Heusler LiRhGa2, palladium substituting for rhodium (Pd_Rh), site fraction 1/8 by r2SCAN+rVV10 => substitutional energy 0.16 eV
tin sesquisulfide, antimony substituting for sulfur (Sb_S) (2-fold site) in a sheet, site fraction 1/18 by DFT-HSE06 (remark: doubtful: it includes the strain energy of another functional's geometry) => substitutional energy 1.67 eV
thortveitite (Sc2Si2O7) in C2/m, Ir substituting for Si, 1 in 8 by SevenNet-0 (machine-learned potential) => substitutional energy 7.78 eV
Au3AgSn3 in R-3, #148, cadmium substituting for silver (Cd_Ag), site fraction 1/4 by SCAN+rVV10 (remark: doubtful: it includes the strain energy of another functional's geometry) => substitutional energy -0.13 eV
Sc2MnRh5B2 in P4/mbm, Cr substituting for Mn, 1 in 4 by DFT-PBEsol (remark: not the ground state) => substitutional energy 0.65 eV
NiCuAl2 in Fm-3m, #225, lithium substituting for copper (Li_Cu), site fraction 1/8 by DFT-HSE06 (remark: doubtful: it includes the strain energy of another functional's geometry) => substitutional energy 0.05 eV
SrCaGe in P31m, #157, sodium substituting for strontium (Na_Sr), site fraction 1/9 by DFT-PBEsol => substitutional energy 1.03 eV
LaSAt in R-3m, #166, arsenic substituting for sulfur (As_S), site fraction 1/8 by HSE06+D3(BJ) (remark: doubtful: it includes the strain energy of another functional's geometry) => substitutional energy 3.59 eV
Pt5Ni3Ge7Si in Pm, Al substituting for Ge (site 7 of 7), 1 in 21 by rev-vdW-DF2 (remark: doubtful: it includes the strain energy of another functional's geometry) => substitutional energy -0.76 eV
Zr3IrRhAuZn3 in P3, #143, aluminum substituting for zinc (Al_Zn), site fraction 1/9 by DFT (LDA) (remark: doubtful: it includes the strain energy of another functional's geometry) => substitutional energy -0.69 eV
In7GaSe4S4 in P3m1, #156, antimony substituting for sulfur (Sb_S) (site 2 of 4), site fraction 1/12 by SG4 (remark: doubtful: it includes the strain energy of another functional's geometry) => substitutional energy 2.18 eV
KBi₂NbO₆ (potassium bismuth niobium oxide) in C2/c, No. 15, substitutional rubidium impurity at the potassium site, site fraction 1/4 by DFT-PBEsol => substitutional energy 0.13 eV